BiAl2SbO6 (P4/m) by r2SCAN => volume 12.5 Å³/atom